{"compound": "Rh2WMg", "space_group": "P4/mmm, no. 123", "system": "W-site Ta (Ta_W), 1 out of 8", "method": "PBEsol", "DOS within ~0.4 eV of E_F [states/eV per atom]": 0.580}
{"compound": "Hg3SSe2", "space_group": "Cc, no. 9", "system": "Hg-site In (In_Hg) (site 3 of 3), 1 out of 18", "method": "HSE06", "remark": "doubtful: it includes the strain energy of another functional's geometry", "energy of substitution [eV]": -0.7}
{"compound": "Mg2MnCl6", "system": "neutral Mg-on-Cl antisite (next to 2 Mg and 1 Mn) in a sheet, 27-atom cell", "method": "LDA", "remark": "doubtful", "electron affinity (EA) [eV]": 4.7}
{"compound": "Sc2Se", "space_group": "P-3m1, no. 164", "system": "Se-site P (P_Se), 1 out of 9", "method": "MN15-L", "DOS within ~0.4 eV of E_F [states/eV per atom]": 1.024}
{"compound": "Ce2GeBr2", "space_group": "P-3m1, no. 164", "method": "HSE12", "largest local spin magnetic moment μ_spin [μB]": 0.980}
{"compound": "LaPdGa2Al4", "space_group": "P4/mmm", "system": "Cu substituting for Pd, 1 in 4", "method": "LDA", "remark": "doubtful: it includes the strain energy of another functional's geometry", "energy of substitution [eV]": 1.7}
{"compound": "LiCdPSe4", "space_group": "I-4", "system": "Zn substituting for Li, 1 in 5", "method": "r2SCAN+rVV10+SOC", "remark": "doubtful: it includes the strain energy of another functional's geometry", "energy of substitution [eV]": 2.2}
{"compound": "TiHf2S5Se", "system": "neutral vacant S site (Va_S) (site 3 of 5) in a sheet, 27 atoms per supercell", "method": "r2SCAN", "thickness d from the bottommost to the topmost atom [angstrom]": 3.130, "mean radial displacement of the defect's first coordination shell (positive outward) [angstrom]": 0.321, "largest displacement of a host atom [angstrom]": 0.327}
{"compound": "LaSF", "space_group": "P-6m2, no. 187", "system": "F-site Se (Se_F), 1 out of 18", "method": "MS1", "remark": "doubtful: it includes the strain energy of another functional's geometry", "energy of substitution [eV]": 7.2}
{"compound": "Heusler AlCo2Ti", "system": "Ti-site W (W_Ti), 12.5% W doping", "method": "PBEsol+DMFT", "highest long-lived on-site d-electron moment in the paramagnetic (PM) phase [μB]": 0.416, "largest equal-time local magnetic moment of any d shell [μB]": 1.581}
{"compound": "ZnPbTe2", "space_group": "P3m1, no. 156", "method": "PET-OMAD-S+D3(BJ) (machine-learned potential)", "remark": "without LO-TO splitting", "highest optical phonon frequency at Γ [cm^-1]": 224}
{"compound": "Be4B", "space_group": "P4/nmm, no. 129", "method": "HSE06", "DOS within ~0.4 eV of E_F [states/eV per atom]": 0.076}
{"compound": "Ca4Y7PbO16", "space_group": "Cm", "system": "close pair", "method": "B1WC", "theoretical largest spacing between adjacent energy levels near the Fermi level [eV]": 2.819, "theoretical energy separation between the highest filled and lowest empty states [eV]": 2.819}
{"compound": "Ag2KRb3P2", "space_group": "Pm, no. 6", "system": "Ag-site Hg (Hg_Ag), 1 out of 8", "method": "HSE06", "energy of substitution [eV]": 0.9}
{"compound": "Cu10ZrSc", "space_group": "Pmmm, no. 47", "system": "neutral B interstitial (B_i), 24-atom cell, chemical potentials of the pure elements", "method": "HSE06", "remark": "doubtful: it includes the strain energy of another functional's geometry", "energy of formation [eV]": 0.5}
{"compound": "Al2GaN3", "space_group": "C2/m, no. 12", "system": "N-site P (P_N) (site 1 of 4), 1 out of 18", "method": "LDA", "remark": "doubtful: it includes the strain energy of another functional's geometry", "energy of substitution [eV]": 5.6}
{"compound": "ZnRh3W2", "space_group": "P4/mmm, no. 123", "system": "(110) facet, 5.9 Å thick film", "method": "r2SCAN", "specific surface energy [J/m2]": 2.8}
{"compound": "SrCaGa2", "space_group": "Amm2", "method": "PET-MAD-S 1.6 (machine-learned potential)", "remark": "doubtful: it relaxed to a cell whose proportions differ from the given one's by over 8%", "E_form [eV atom⁻¹]": -0.5}
{"compound": "Sr7H12Cl2", "space_group": "P-6, no. 174", "system": "Sr-site Na (Na_Sr) (3-fold site), 1 out of 14", "method": "HSE06", "remark": "doubtful: it includes the strain energy of another functional's geometry", "energy of substitution [eV]": 4.2}
{"compound": "Al2Ca4N", "system": "film with its surfaces parallel to the (110) planes, ≈8-Å-thick layer with the outermost Ca substituted by Mg, indices in the ordered crystal's lattice basis", "method": "HSE06", "theoretical VBM–CBM gap [eV]": 0.0}
{"compound": "LaRh2B2N", "space_group": "I4/mmm", "system": "neutral Rh vacancy, 30-atom cell", "method": "PBEsol", "DOS within ~0.4 eV of E_F [states/eV per atom]": 0.255}
{"compound": "NbCs2SeCl5", "space_group": "I4mm, no. 107", "system": "(100) facet, 10.9 Å thick film", "method": "LDA", "remark": "doubtful: it includes the strain energy of another functional's geometry", "specific surface energy [J/m2]": 0.1}
{"compound": "PtPd8Sn2", "space_group": "Immm", "system": "(001) surface, 5.9 Å film", "method": "LDA", "remark": "doubtful", "DOS within ~0.2 eV of E_F [states/eV per atom]": 0.849}
{"compound": "Al2PtRhLa", "space_group": "P4/nmm, no. 129", "method": "r2SCAN", "atomic volume [Å³ per atom]": 19}